r²SCAN+rVV10 gives the reaction H2S → SH* + H* (dissociative adsorption) on O(2×1)/W(110) (θ = 0.50 ML, threefold hollow) (1.13 nm² slab cell) a Bader atomic charge Q(S) of the reacting atom in the transition-state structure of -0.11 e and a Bader atomic charge Q(H) of the reacting atom in the transition-state structure of 0.02 e.